formula, case, method, remark, result
hydroxylated β-Ga2O3(010) with 5.8 μ1-OH and 5.8 μ-OH per nm², "etch step *Ga + *OH + HF(g) + NH3(g) → *Ga-F + H2O(g) + NH3(g) (HF turning OH into H2O, with NH3 as the proton's relay), 1.37 nm² cell", r²SCAN+rVV10, not checked against measurements; a better way to the gas may need less, total desorption energy of the two gaseous products 2.31 eV
amorphous HfO2 with 6.7 OH per nm², "etch step *Hf + *OH + HF(g) + HF(g) → *Hf-F + HF(g) + H2O(g) (HF turning OH into H2O, with a second HF as the proton's relay), 1.19 nm² cell", HSE06-D3(BJ)//r²SCAN+rVV10, not checked against measurements; a better way to the gas may need less; one patch of a glass that a learned potential made, total desorption energy of both gaseous products 1.87 eV